rigid-ion Morse (force field) gives orthorhombic ordered Sn0.25Ge0.25Si0.5O2 (Immm) (uniaxial strain ε = +2% along [100]) a strain energy per atom of 3.925 meV atom⁻¹ and a σ_uniaxial (tensile > 0) of 6.478 GPa. MACE-MPA-0 (machine-learned potential) predicts that cubic Mg4Ag3Au (Im-3m) (-2.25% (001) biaxial strain, out-of-plane dimension fixed) has a strain energy per atom of 7.980 meV atom⁻¹ and a mean biaxial stress (tension positive) of -3.295 GPa. PBE+D3(BJ) predicts that trigonal ordered In0.5Al0.5N (P3m1) (under biaxial strain of -1% in the (0001) plane) has a strain energy per atom of 2.583 meV atom⁻¹ and a mean biaxial stress (tension positive) of -3.248 GPa. PBEsol gives a sheet of HfZrSn2Se8 (+2.4% uniaxial strain in its plane, at right angles to a shortest lattice vector, other dimensions held) (remark: doubtful) a strain energy per atom of 3.939 meV atom⁻¹. PBE predicts that In5Ga3N8 (P-4) (+1% biaxial strain in the (001) plane, other dimensions held) has a strain energy per atom of 2.444 meV atom⁻¹ and a mean biaxial stress (tension positive) of 2.829 GPa. SCAN gives cubic LaSnAlTiO6 (F-43m) (uniaxial strain ε = -1% along [111]) a strain energy per atom of -8.720 meV atom⁻¹ and a σ_uniaxial (tensile > 0) of -3.887 GPa. MACE-MPA-0 (machine-learned potential) gives W2RuFe3 (Ama2) (+1% biaxial strain in the (010) plane, other dimensions held) a strain energy per atom of 4.495 meV atom⁻¹ and a mean biaxial stress (tension positive) of 5.331 GPa. PET-OMAD-S (machine-learned potential) gives monoclinic GeSi3C3Sn (Cm) (under biaxial strain of +2.25% in the (001) plane) a strain energy per atom of 11.71 meV atom⁻¹ and a mean biaxial stress (tension positive) of 5.792 GPa.